## Co3AgCu4 (P2/m)
PET-OMat-S (machine-learned potential) results
compression modulus: 146 GPa

## CsTiSe2 (C2/c), -3% biaxial strain parallel to (100)
HSE06 results
net magnetic moment μ: 0.25 μB/atom

## CdHg4S5 (I-4)
r²SCAN results
V/N: 26.0 Å³/atom

## ζ-Fe2N-type CV2
MS-B86bl results
near-Fermi-level density of states (DOS, window half-width ≈ 0.4 eV): 0.603 states/eV per atom